DLPNO-CCSD(T)/CBS//B3LYP-D4 plus ωB97M-V/SMD solvation run on Ge-H bond oxidation by aqueous HO₂⁻ (SiGe cluster model GeH(SiH₃)(OH)-H), multistep oxidation in 1 M etchant with 3 extra explicit solvent waters (remark: this method missed its lab check) finished: Gibbs energy of the reactant complex relative to the separated reactants (25 °C) = 12.1 kJ/mol, Gibbs energy of the intermediate relative to the separated reactants (adduct, 25 °C) = 25.1 kJ/mol, Gibbs energy of the second transition state relative to the separated reactants (H-O forms, Ge-H breaks and O-O breaks, 25 °C) = 107.1 kJ/mol, Gibbs energy of the product complex relative to the separated reactants (25 °C) = -375.7 kJ/mol
DLPNO-CCSD(T)/CBS//B3LYP-D4 plus ωB97M-V/SMD solvation run on the aqueous cleavage of the Si-O bond of Si(OH)2F-OSiH3 (a cluster model of SiO2) by two HF, 3 further explicit waters, etchant at 1 mol/L, its parts already together, associative path (remark: this method missed its lab check) finished: Gibbs energy of the reactant complex relative to the separated reactants (25 °C) = 22.0 kJ/mol, Gibbs energy of the first transition state relative to the separated reactants (Si-F forms and 4 H transfers, 25 °C) = 55.7 kJ/mol, Gibbs energy of the first intermediate relative to the separated reactants (adduct, 25 °C) = 19.7 kJ/mol, Gibbs energy of the second transition state relative to the separated reactants (2 H transfers, 25 °C) = 30.8 kJ/mol, Gibbs energy of the second intermediate relative to the separated reactants (adduct, 25 °C) = 25.5 kJ/mol, Gibbs energy of the third transition state relative to the separated reactants (Si-O breaks and H transfer, 25 °C) = 53.6 kJ/mol
r2SCAN-D4/SMD//B3LYP-D4 run on cleavage of the Si–O bond by aqueous F⁻ in the Si(OH)₃-OSi(OH)₃ cluster model of SiO₂, associative pathway, 3 additional explicit waters, etchant concentration 1 mol/L (remark: this method missed its lab check) finished: Gibbs energy of the reactant complex relative to the separated reactants (25 °C) = -17.8 kJ/mol, Gibbs energy of the first transition state relative to the separated reactants (Si-F forms, 25 °C) = 15.0 kJ/mol, Gibbs energy of the intermediate relative to the separated reactants (adduct, 25 °C) = 3.4 kJ/mol, Gibbs energy of the second transition state relative to the separated reactants (Si-O breaks, 25 °C) = 39.9 kJ/mol, Gibbs energy of the product complex relative to the separated reactants (25 °C) = 8.3 kJ/mol
ωB97M-V/SMD//B3LYP-D4 run on HF₂⁻ attack on a Si(OSiH₃)₂(OH)-OSiH₃ cluster representing SiO₂ with Si–O bond rupture in aqueous medium, associative pathway, 3 additional explicit waters, etchant concentration 1 mol/L (remark: this method missed its lab check) finished: Gibbs energy of the reactant complex relative to the separated reactants (25 °C) = 20.0 kJ/mol, Gibbs energy of the first transition state relative to the separated reactants (Si-F forms and 2 H transfers, 25 °C) = 44.5 kJ/mol, Gibbs energy of the first intermediate relative to the separated reactants (adduct, 25 °C) = 31.3 kJ/mol, Gibbs energy of the second transition state relative to the separated reactants (H transfer, 25 °C) = 39.1 kJ/mol, Gibbs energy of the second intermediate relative to the separated reactants (adduct, 25 °C) = 35.6 kJ/mol, Gibbs energy of the third transition state relative to the separated reactants (Si-O breaks, 25 °C) = 43.7 kJ/mol